Computed values

Compound  Symmetry  System  Functional  Remark  Result
Y2NiZn7  P-4m2  point defect V_Zn^0 (site 5 of 5), 30-atom cell, from the pure elements  optB86b-vdW  doubtful: it includes the strain energy of another functional's geometry  defect formation energy 0.7 eV
CeCuOTe(100) surface  P4/nmm  8.1 Å film  PBEsol+SOC  -  work function 2.5 eV
InAu2Sb  Pmmn  point defect Pb_In, 12.5% Pb  r2SCAN meta-GGA  -  density of states within about 0.4 eV of the Fermi level 0.364 states/eV per atom
Zr4PtIn3  P4/mmm  -  r2SCAN+D3(BJ)+SOC  -  density of states within about 0.4 eV of the Fermi level 0.692 states/eV per atom